Simulation summary

Calculations on HfFeSi$_{2}$ in Immm, orthorhombic with PBE yield a maximum local spin moment of 0.000 μ_B.